Formula, Space group, Functional, Result
K₆CdF₈, Fm3̄m, r2SCAN, per-atom electron population of the occupied K(3p) states 6.0; occupied K 3p band centre relative to the VBM -10.12 eV; per-atom electron population of the occupied Cd(4d) states 10; occupied Cd 4d band centre relative to the VBM -4.69 eV; per-atom electron population of the occupied F(2p) states 5.8; occupied F 2p band centre relative to the VBM -0.97 eV
AcAmB₁₂, P4/mmm, r2SCAN, per-atom electron population of the occupied Ac(6d) states 1.6; occupied Ac 6d band center relative to the Fermi level -5.52 eV; per-atom electron population of the occupied Ac(5f) states 0.5; occupied Ac 5f band center relative to the Fermi level -4.56 eV; per-atom electron population of the occupied Am(6d) states 1.4; occupied Am 6d band center relative to the Fermi level -5.54 eV
La₃Rh₂, P3̄m1, r2SCAN, per-atom electron population of the occupied La(5d) states 2.1; occupied La 5d band center relative to the Fermi level -1.99 eV; per-atom electron population of the occupied La(4f) states 0.2; occupied La 4f band center relative to the Fermi level -2.15 eV; per-atom electron population of the occupied Rh(4d) states 8.4; occupied Rh 4d band center relative to the Fermi level -2.57 eV
La₂MgAg₄Ga₃, P4̄m2, r2SCAN, per-atom electron population of the occupied Ga(4s) states 1.4; occupied Ga 4s band center relative to the Fermi level -6.31 eV; per-atom electron population of the occupied Ga(4p) states 2.6; occupied Ga 4p band center relative to the Fermi level -2.11 eV
Y₃Hf₃CoTe₂, P6̄2m, r2SCAN, per-atom electron population of the occupied Y(4d) states 2.3; occupied Y 4d band center relative to the Fermi level -2.12 eV; per-atom electron population of the occupied Hf(5d) states 3.1; occupied Hf 5d band center relative to the Fermi level -1.60 eV; per-atom electron population of the occupied Co(3d) states 7.8; occupied Co 3d band center relative to the Fermi level -1.92 eV
Co₃OF₅, Amm2, r2SCAN+U, per-atom electron population of the occupied Co(3d) states 7.0; occupied Co 3d band centre relative to the VBM -3.09 eV; per-atom electron population of the occupied O(2p) states 5.0; occupied O 2p band centre relative to the VBM -2.90 eV; per-atom electron population of the occupied F(2p) states 5.7; occupied F 2p band centre relative to the VBM -4.52 eV
KSbTeO₆, P312, r2SCAN, per-atom electron population of the occupied Te(5s) states 0.7; occupied Te 5s band centre relative to the VBM -9.05 eV; per-atom electron population of the occupied Te(5p) states 1.3; occupied Te 5p band centre relative to the VBM -4.60 eV; per-atom electron population of the occupied O(2p) states 5.0; occupied O 2p band centre relative to the VBM -1.75 eV
AsTeO₅, C2/c, r2SCAN, per-atom electron population of the occupied Te(5p) states 1.4; occupied Te 5p band center relative to the Fermi level -7.58 eV; per-atom electron population of the occupied O(2p) states 4.8; occupied O 2p band center relative to the Fermi level -4.36 eV
KTmS2, R-3m, r2SCAN, per-atom electron population of the occupied K(3p) states 6.0; occupied K 3p band centre relative to the VBM -12.91 eV; per-atom electron population of the occupied Tm(5d) states 1.8; per-atom electron population of the occupied S(3p) states 4.9; occupied S 3p band centre relative to the VBM -1.54 eV
C₁₆H₁₉I₃N₂, C2/m, r2SCAN+rVV10, per-atom electron population of the occupied C(2p) states 2.8; occupied C 2p band centre relative to the VBM -5.75 eV; per-atom electron population of the occupied H(1s) states 0.7; occupied H 1s band centre relative to the VBM -6.37 eV; per-atom electron population of the occupied N(2p) states 2.8; occupied N 2p band centre relative to the VBM -5.95 eV
Ti₂PdPtZn₄, P4̄m2, r2SCAN, per-atom electron population of the occupied Zn(3d) states 10; occupied Zn 3d band center relative to the Fermi level -7.50 eV
Sr₂IrPt₃Ga₄, P4̄m2, r2SCAN, per-atom electron population of the occupied Ga(4p) states 2.3; occupied Ga 4p band center relative to the Fermi level -3.41 eV
Zr₂NbPd₉, P4/mmm, r2SCAN, per-atom electron population of the occupied Zr(4d) states 2.8; occupied Zr 4d band center relative to the Fermi level -4.00 eV; per-atom electron population of the occupied Nb(4d) states 4.0; occupied Nb 4d band center relative to the Fermi level -3.27 eV; per-atom electron population of the occupied Pd(4d) states 9.2; occupied Pd 4d band center relative to the Fermi level -4.07 eV
K3TiO3(NH2), P-1, r2SCAN, per-atom electron population of the occupied N(2p) states 4.5; occupied N 2p band centre relative to the VBM -2.62 eV; per-atom electron population of the occupied H(1s) states 0.4; occupied H 1s band centre relative to the VBM -5.45 eV
ScZr₃C₄, P2/c, r2SCAN, per-atom electron population of the occupied Sc(3d) states 1.7; per-atom electron population of the occupied Zr(4d) states 2.7; per-atom electron population of the occupied C(2p) states 3.3; occupied C 2p band center relative to the Fermi level -1.92 eV
KFeAs₂O₇, P1̄, r2SCAN+U, per-atom electron population of the occupied K(3p) states 6.0; occupied K 3p band centre relative to the VBM -10.86 eV; per-atom electron population of the occupied Fe(3d) states 5.6; occupied Fe 3d band centre relative to the VBM -5.44 eV; per-atom electron population of the occupied As(4s) states 0.5; occupied As 4s band centre relative to the VBM -8.58 eV
Cu7Ti10S20, Cm, r2SCAN, per-atom electron population of the occupied Cu(3d) states 9.7; occupied Cu 3d band center relative to the Fermi level -2.95 eV; per-atom electron population of the occupied Ti(3d) states 2.8; occupied Ti 3d band center relative to the Fermi level -3.30 eV; per-atom electron population of the occupied S(3p) states 4.7; occupied S 3p band center relative to the Fermi level -4.35 eV
Mg₂IrAu, P4/mmm, r2SCAN, per-atom electron population of the occupied Ir(5d) states 8.6; occupied Ir 5d band center relative to the Fermi level -2.30 eV; per-atom electron population of the occupied Au(5d) states 9.8; occupied Au 5d band center relative to the Fermi level -5.48 eV
TlFeO₃, Pnma, r2SCAN+U, per-atom electron population of the occupied Tl(6s) states 0.8; occupied Tl 6s band centre relative to the VBM -5.56 eV; per-atom electron population of the occupied Tl(6p) states 0.7; occupied Tl 6p band centre relative to the VBM -3.35 eV; per-atom electron population of the occupied Fe(3d) states 5.6; occupied Fe 3d band centre relative to the VBM -5.65 eV
Ca₂Co₄Ge₃P, P4mm, r2SCAN, per-atom electron population of the occupied Co(3d) states 8.0; occupied Co 3d band center relative to the Fermi level -1.86 eV; per-atom electron population of the occupied Ge(4s) states 1.5; occupied Ge 4s band center relative to the Fermi level -9.20 eV; per-atom electron population of the occupied Ge(4p) states 3.3; occupied Ge 4p band center relative to the Fermi level -3.44 eV
TaNb, Pm-3m, r2SCAN, per-atom electron population of the occupied Ta(5d) states 3.9; occupied Ta 5d band center relative to the Fermi level -1.63 eV; per-atom electron population of the occupied Nb(4d) states 4.3; occupied Nb 4d band center relative to the Fermi level -1.69 eV
Rb₉Au₃O₂, P3̄m1, r2SCAN, per-atom electron population of the occupied Rb(4p) states 5.9; occupied Rb 4p band center relative to the Fermi level -12.92 eV; per-atom electron population of the occupied Au(5d) states 9.9; occupied Au 5d band center relative to the Fermi level -4.12 eV; per-atom electron population of the occupied O(2p) states 5.3; occupied O 2p band center relative to the Fermi level -1.85 eV
Ba₂IrAgN, P4/mmm, r2SCAN+rVV10, per-atom electron population of the occupied Ba(5p) states 5.9; occupied Ba 5p band center relative to the Fermi level -13.78 eV; per-atom electron population of the occupied Ir(5d) states 7.8; occupied Ir 5d band center relative to the Fermi level -2.80 eV; per-atom electron population of the occupied Ag(4d) states 9.9; occupied Ag 4d band center relative to the Fermi level -5.02 eV
Lu(TeO₃)F, P2₁/m, r2SCAN, per-atom electron population of the occupied Te(5p) states 1.9; occupied Te 5p band centre relative to the VBM -3.94 eV; per-atom electron population of the occupied O(2p) states 5.0; occupied O 2p band centre relative to the VBM -2.37 eV; per-atom electron population of the occupied F(2p) states 5.6; occupied F 2p band centre relative to the VBM -3.77 eV